Computed values

At the r²SCAN level, an O atom (neighbours Zn at 1.97 Å (which has 5 O), Zn at 2.03 Å (4 O), Zn at 2.04 Å (4 O), Zn at 2.06 Å (4 O), Zn at 2.50 Å (5 O); 2.85 Å from the defect) at an O vacancy holding one H (charge -1; as H on metal; the missing O was bonded to 4 Zn; nearest metals Zn at 1.7 Å, Zn at 1.8 Å, Zn at 2.3 Å, Zn at 3.2 Å and Zn at 3.4 Å) in amorphous In-Zn oxide (In:Zn = 1:2) (remark: such values missed their lab check; a learned potential made the glass; it may ionize in a larger cell; metals trap two of the electrons, and in HSE06 such forms are almost never as stable as charge +1; includes a lasting rearrangement of the glass) shows an oxygen-17 quadrupolar coupling C_Q of -2.23 MHz and a quadrupole asymmetry parameter η of 0.28.
According to HSE06 on r2SCAN geometries, an O atom (bonded to 4 In; to 3 In without the defect; 3.42 Å from the defect) at an O vacancy holding one H (charge -1; as H on metal; the missing O was bonded to 4 In; nearest metals In at 1.7 Å, In at 1.8 Å, In at 2.2 Å, In at 2.4 Å and Zn at 3.2 Å) in amorphous In-Ga-Zn oxide (In:Ga:Zn = 5:1:3) (remark: such values missed their lab check; a learned potential made the glass; it may ionize in a larger cell; metals trap two of the electrons, and in HSE06 such forms are almost never as stable as charge +1) has an oxygen-17 quadrupolar coupling C_Q of 3.12 MHz.
According to HSE06 on r2SCAN geometries, an O atom (bonded to 2 In and 1 Ga; 3.44 Å from the defect) at an O vacancy (charge +2; the missing O was bonded to 2 Ga and 2 Zn; nearest metals Ga at 1.7 Å, Zn at 2.1 Å, Ga at 2.5 Å, Zn at 2.7 Å and Ga at 3.1 Å) in reduced-density amorphous InGaZnO₄ (ρ = 4.75 g cm⁻³) (remark: such values missed their lab check; a learned potential made the glass; includes a lasting rearrangement of the glass) has an oxygen-17 quadrupolar coupling C_Q of -5.47 MHz.
At the LAK on r2SCAN geometries level, an O atom (bonded to 1 In and 3 Ga; to 1 In and 2 Ga without the defect; 1.59 Å from the defect) at an O vacancy (charge +2; the missing O was bonded to 2 In and 2 Ga; nearest metals In at 1.8 Å, Ga at 2.1 Å, In at 2.2 Å, Ga at 2.6 Å and Ga at 3.4 Å) in amorphous In-Ga oxide (In:Ga = 2:1) (remark: such values missed their lab check; a learned potential made the glass; includes a lasting rearrangement of the glass; the sign means little, as η is near 1) shows an oxygen-17 quadrupolar coupling C_Q of 3.74 MHz.